Computed values

crystal & case & theory & remark & C_Q(¹⁷O) [MHz] \\
\hline
InGaZnO4 (amorphous, low density, 5.53 g/cm³) & O atom (bonded to 1 In, 1 Ga and 1 Zn; 2.77 Å from the defect) at interstitial H (charge -1; as H on metal; nearest metals In at 1.7 Å, Ga at 2.9 Å, In at 2.9 Å, Ga at 3.4 Å and Ga at 3.5 Å) & HSE06 on r2SCAN geometries & such values missed their lab check; a learned potential made the glass; usually not the lowest form at this charge; includes a lasting rearrangement of the glass & 5.07 \\